DFT results

r2SCAN+rVV10 run on freestanding (101)-oriented HfO2 thin film 4 cation layers thick, cut from the ferroelectric orthorhombic Pca2_1 phase, polar axis: c, cell area: 36 Å², adsorbed H2O: 3 per face, H⁺ moved from positive to negative face: 1 (remark: not checked against measurements) finished: polar displacement in the film's middle as a share of the bulk's (along the bulk's direction) = 106 %, polar displacement of the cations relative to the anions in the film's middle (in-plane magnitude) = 0.208 Å, polar displacement of the cations relative to the anions in the film's middle (toward the positive face) = 0.222 Å
r2SCAN+rVV10 run on freestanding (110)-oriented ZrO2 thin film 8 cation layers thick, cut from the ferroelectric orthorhombic Pca2_1 phase, bulk P along [001], H2O surface density of 3 per 37 Å² on each of the two faces (remark: not checked against measurements) finished: polar displacement in the film's middle as a share of the bulk's (along the bulk's direction) = 95 %, polar displacement of the cations relative to the anions in the film's middle (in-plane magnitude) = 0.274 Å, polar displacement of the cations relative to the anions in the film's middle (out-of-plane magnitude) = 0.000 Å
r2SCAN+rVV10 run on freestanding (010)-oriented Hf0.5Zr0.5O2 thin film 4 cation layers thick, cut from the ferroelectric orthorhombic Pca2_1 phase, polar axis c, Hf and Zr in alternate planes, in-plane lattice relaxed, with areas as cut, bare (remark: not checked against measurements) finished: polar displacement in the film's middle as a share of the bulk's (along the bulk's direction) = 112 %, polar displacement of the cations relative to the anions in the film's middle (in-plane magnitude) = 0.323 Å, polar displacement of the cations relative to the anions in the film's middle (out-of-plane magnitude) = 0.000 Å
r2SCAN+rVV10 run on (11-20) slab in vacuum with 10 cation layers cleaved from bulk wurtzite AlN (space group P6_3mc), each surface carrying 3 added H2O per 27 Å² (remark: not checked against measurements) finished: polar displacement in the film's middle as a share of the bulk's (along the bulk's direction) = 100 %, polar displacement of the cations relative to the anions in the film's middle (in-plane magnitude) = 0.590 Å, polar displacement of the cations relative to the anions in the film's middle (out-of-plane magnitude) = 0.000 Å